Computed values

According to r2SCAN, BiCu3S4 (space group Pmn21, No. 31) has a bulk modulus of 74 GPa.
According to PBEsol, with HSE06's band energies, chalcopyrite MgGeAs2 has an acoustic phonons' share of the holes' resistance, to the nearest 5% of 5 %, a momentum relaxation time of holes of 120 fs, a hole mobility along c, where the crystal is tetragonal, trigonal or hexagonal of 940 cm²/(V s), a hole mobility from full matrix elements, along the best axis of 940 cm²/(V s), a size of the Seebeck coefficient with 10¹⁸ holes per cm³, by that model of 310 μV/K and a holes' density-of-states mass on HSE06's bands of 0.33 mₑ.
At the r2SCAN level, Mo3B (space group Cmcm, No. 63) shows a volume of 13.2 Å³ per atom.
At the Meep, on r²SCAN+U with the gap of HSE06 level, Mn3WO6 (space group R-3, No. 148) shows a wire-grid extinction ratio at 365 nm of 9.7 dB and a wire-grid transmittance at 365 nm of 78 %.
At the r²SCAN+rVV10 level, a (021)-oriented Y3InSe6 surface (space group Cmc21, No. 36) shows a surface energy of 0.67 J/m².
At the r²SCAN, at 300 K with vibrations level, SrIr6B4 (space group P6/mmm, No. 191) shows a volume at 300 K with vibrations by r2SCAN of 14.48 Å³ per atom.
At the r²SCAN, at 300 K with vibrations level, B8 BaO shows a volume at 300 K with vibrations by r2SCAN of 20.88 Å³ per atom.
At the r²SCAN+D4 level, Bi4GeS4 (space group P-3m1, No. 164) shows a density of 7.06 g/cm³, an energy above competing phases of 94 meV/atom and a states at Fermi level of 0.09 per eV per atom.
At the r²SCAN, for the best-conducting or the mean polarisation level, half-Heusler NbCoSb (remark: above a zero of ε1 at 0.75 eV that is too damped to count) shows an energy of the lowest plasmon for the best-conducting or the mean polarisation of 18.80 eV.
At the r2SCAN level, a (40-3)-oriented Sr2Zn2As3 surface (space group C2/m, No. 12) shows a surface energy of 0.69 J/m².
At the phonons at Γ and the response to a field (r²SCAN) level, Cu2InAlS4 (space group I-4) shows a static permittivity, as AMSET was given it of 9.3 and a polar phonon's effective energy of 38 meV.
According to r²SCAN+U, the (211) surface of CuGa5O8 (space group F-43m) has a surface energy of 1.23 J/m².
According to r2SCAN, BaPdCuAl5 (space group Imm2, No. 44) has a volume of 19.3 Å³ per atom.
According to HSE06, KNbO2(SeO4)·H2O (space group P21/c, No. 14) has a theoretical least direct gap of 5.09 eV, a density of 3.28 g/cm³ and an energy above competing phases of 57 meV/atom.
At the r2SCAN level, the (2-1-12) surface of Ge3N4 (space group P31c) shows a surface energy of 2.20 J/m².
According to HSE06, SnGeTe2 (space group Pm, No. 6) has a theoretical least direct gap of 0.25 eV.
According to OFR2, Rh4Pd5 (space group I4/mmm) has a volume of 14.2 Å³ per atom.
At the Boltzmann equation in r²SCAN level, Sr3Ga4O9 (space group P-1, No. 2) shows a share of the lattice thermal conductivity that is tunnelling between modes at 300 K by the Boltzmann equation in r2SCAN of 21.16 %, a ratio of the best direction's lattice thermal conductivity to the worst's at 300 K by the Boltzmann equation in r2SCAN of 1.39, a lattice thermal conductivity in its worst direction at 300 K by the Boltzmann equation in r2SCAN of 1.79 W/(m K), a mean width of the phonons, as a share of their frequency, at 300 K by the Boltzmann equation in r2SCAN of 2.65 % and a mean lattice thermal conductivity in r2SCAN at 300 K of 2.14 W/(m K).
At the r2SCAN level, Pt4SeS3 (space group I-42m) shows a shear modulus of 32 GPa and a Young's modulus of 90 GPa.
At the r2SCAN level, Lu3Th (space group P63/mmc) shows a density of 10.39 g/cm³, an energy above competing phases of 47 meV/atom, a cohesive energy of 4.69 eV/atom and a states at Fermi level of 1.12 per eV per atom.
At the HSE06 level, Sr3N2 (space group Ia-3, No. 206) shows a theoretical band gap of 1.22 eV.
At the r2SCAN level, Ag2InAlSe4 (space group I-4) shows an energy of formation of -0.64 eV per atom.
According to Boltzmann equation in the hybrid HSE06, Ag2ZnSiO4 (space group Pc, No. 7) has a share of the lattice thermal conductivity that is tunnelling between modes at 300 K by the Boltzmann equation in HSE06 of 28.92 %, a ratio of the best direction's lattice thermal conductivity to the worst's at 300 K by the Boltzmann equation in HSE06 of 1.20, a lattice thermal conductivity in its worst direction at 300 K by the Boltzmann equation in HSE06 of 0.88 W/(m K), a mean width of the phonons, as a share of their frequency, in HSE06 at 300 K of 7.0 % and a mean lattice thermal conductivity at 300 K by the Boltzmann equation in HSE06 of 0.98 W/(m K).
At the r2SCAN level, Li9SrAl3 (space group C2/m, No. 12) shows a density of 1.44 g/cm³, an energy above competing phases of 19 meV/atom, a cohesive energy of 2.16 eV/atom and a states at Fermi level of 0.41 per eV per atom.
According to r²SCAN, intrinsic part, bands filled at 300 K, Cr3Si-type Mo3Sn has a spin Hall conductivity in r2SCAN with the spin along its own flow of 0 ħ/e S/cm and a spin Hall conductivity in r2SCAN of -218 ħ/e S/cm.
According to Boltzmann equation in the hybrid HSE06, Cd2Sn2Sb3P (space group C2, No. 5) (remark: k-mesh untested) has a ratio of the best direction's lattice thermal conductivity to the worst's at 300 K by the Boltzmann equation in HSE06 of 1.09, a lattice thermal conductivity in HSE06 at 300 K in the worst direction of 4.65 W/(m K) and a mean lattice thermal conductivity at 300 K by the Boltzmann equation in HSE06 of 4.90 W/(m K).
At the r2SCAN level, a (311)-oriented L21 Fe2TiSi surface (nonmagnetic calculation) shows a surface energy of 3.68 J/m².
According to r2SCAN, a (001)-oriented TaW5 surface (space group Cmmm, No. 65) has a surface energy of 3.43 J/m².
According to r2SCAN, a (12-1)-oriented Ca2AgTaO6 surface (space group P21/m, No. 11) has an ionization potential of 6.97 eV.
According to r2SCAN, Ti2AlN MAX phase (spin-orbit: if heavy) has a resistivity at 300 K of a square wire 8 nm wide in r2SCAN, with any correction for spin-orbit coupling of 29.0 μΩ cm.
According to Boltzmann equation in r²SCAN, Bi3ScS6 (space group R-3, No. 148) has a share of the lattice thermal conductivity that is tunnelling between modes at 300 K by the Boltzmann equation in r2SCAN of 28.36 %, a ratio of the lattice thermal conductivity in r2SCAN at 300 K in the best direction to that in the worst of 1.11, a lattice thermal conductivity in r2SCAN at 300 K in the worst direction of 1.08 W/(m K), a mean width of the phonons, as a share of their frequency, in r2SCAN at 300 K of 6.0 % and a mean lattice thermal conductivity at 300 K by the Boltzmann equation in r2SCAN of 1.16 W/(m K).
At the r2SCAN level, Cd3BeSe4 (space group I-42m, No. 121) shows a volume of 25.3 Å³ per atom.